{"compound": "hexagonal Ba3Hf3O13Si2", "space_group": "P-62m", "method": "DFT-HSE06", "computed direct gap Eg^dir [eV]": 6.00}
{"compound": "monoclinic Co3Ge5Hf5Li3Ni2", "space_group": "C2", "method": "DFT-HSE06", "computed bandgap [eV]": 1.34}